At the the RPA on formation and cohesion (on r2SCAN's orbitals) level, Th₂Tl in I4/mcm, no. 140 shows an E_f (RPA) of -0.23 eV atom⁻¹.
At the the RPA on formation and cohesion (on r2SCAN's orbitals) level, Zr₆CoBi₂ in P6̄2m, no. 189 (remark: from hcp Zr and ferromagnetic hcp Co) shows an E_f (RPA) of -0.44 eV atom⁻¹.
According to the RPA on formation and cohesion (on r2SCAN's orbitals), MnFe₂Co₃ in P4/mmm, no. 123 (remark: from α-Mn and ferromagnetic hcp Co) has an E_f (RPA) of -0.09 eV atom⁻¹.